First-principles data

formula, symmetry, case, theory, remark, net spin moment [μB/atom]
(1 0 0) YFeF6 surface, "C2/m, No. 12", 7.9 Å thick film, PBEsol, -, 0.61
H2V2O5, "C2/m, No. 12", -, PBEsol+SOC, -, 0.22
(1 1 0) TaRuO4 surface, "I41md, No. 109", 9.6 Å thick film, PBEsol, -, 0.10
(0 0 1) Mn5Fe2 surface, "C2/c, No. 15", 6.2 Å thick film, PBEsol, doubtful, 0.32
(0 1 0) MnAlB surface, "C2/m, No. 12", 4.4 Å thick film, PBEsol, -, 0.51
FeSn (iron monostannide), -, "slab cut parallel to the (10-11) plane, roughly 8 angstroms thick", LDA, -, 0.96
KNaPuCl6, "Cm, No. 8", -, LDA+U, -, 0.44
(1 1 0) Fe5Pt3PdNi surface, "P4mm, No. 99", 3.8 Å thick film, HSE06, -, 1.89